| compound | symmetry | theory | direct-transition absorption onset at α = 10 × 10⁴ cm⁻¹ [eV] | α_dir(589 nm) [per μm] | maximum theoretical PV efficiency for a 0.5-micrometer-thick absorber (direct absorption only) [%] |
|---|---|---|---|---|---|
| CsNa3Pa4O12 | No. 204 | r2SCAN shifted to the HSE06 gap+SOC | 5.56 | 0.00 | 0.0 |
| SrLa2O4 | No. 227 | r2SCAN shifted to the HSE06 gap | 5.60 | 0.00 | 0.0 |
| Ga3AlN4 | No. 215 | r2SCAN shifted to the HSE06 gap | 4.51 | 0.00 | 0.7 |
| Ra2InTaO6 | No. 225 | r2SCAN shifted to the HSE06 gap | 6.12 | 0.00 | 0.0 |